HSE06-D3(BJ)//r2SCAN+rVV10 gives the reaction Ge2H6 → GeH3* + GeH3* on amorphous HfO$_{2}$ surface bearing 6.7 OH groups per nm² (A = 1.19 nm² per cell) (remark: not checked against measurements; one patch of a glass that a learned potential made) an adsorbed-product state energy with respect to the isolated reactants (with annealing of the surface) of -0.22 eV.

transition-state theory on ωB97M-V//r2SCAN+rVV10 gives the reaction RuCpEt(CO)2 → Ru(C5H5)Et(CO)* + CO (RuCpEt(CO)2 = dicarbonyl(cyclopentadienyl)(ethyl)ruthenium) at a full inhibitor layer of bis(dimethylamino)dimethylsilane (bound by SiMe2(NMe2)2 + H* → SiC4H12N* + C2H7N; 2.1 per nm²), less one molecule per cell, on amorphous SiO$_{2}$ surface bearing 4.1 OH groups per nm² (1.45 nm² slab cell, gas phase at 10 Pa) (remark: not checked against measurements; from a constrained structure, not a true saddle; one patch of a glass that a learned potential made; the reference layer relaxed to a lower form; the slab has a lower form; with estimated vibrations) a base-10 logarithm of the unimolecular rate constant from the adsorbed state in s⁻¹ at 250 °C of -7.8.

transition-state theory on r2SCAN+rVV10 gives the reaction HfCp(OMe)3 → C8H13HfO3* + H* (by C-H scission; HfCp(OMe)3 = (cyclopentadienyl)trimethoxohafnium) at a full inhibitor layer of butanethiol (bound by BuSH → C4H9S* + ½ H2; 6.1 per nm²), less one molecule per cell, on pristine W(110) (1.48 nm² slab cell, gas phase at 10 Pa) (remark: not checked against measurements; an unconfirmed saddle; assumes that the H is carried off; the inhibitors move aside, over an unknown barrier; the reference layer relaxed to a lower form; with estimated vibrations) a log10 of the net rate per site in s⁻¹ at 150 °C, for this reaction in the absence of competing ones of -19.9, a log10 of the net rate per site in s⁻¹ at 250 °C, for this reaction in the absence of competing ones of -17.5 and a log10 of the net rate per site in s⁻¹ at 350 °C, for this reaction in the absence of competing ones of -15.9.

r2SCAN+rVV10 predicts that the reaction Ru(tmm)(CO)3 → Ru(tmm)(CO)2* + CO (Ru(tmm)(CO)3 = tricarbonyl(trimethylenemethane)ruthenium) on TiN(111) slab with NH groups filling all the positions that would continue the N sublattice (A = 0.93 nm² per cell) has a d$_{TS}$(Ru–C) of the bond cleaved in the reaction of 3.26 angstrom, a lower bound on the saddle-point imaginary frequency of 60 cm^-1 and a zero-point correction to the activation energy measured from the separated reactants of -0.08 eV.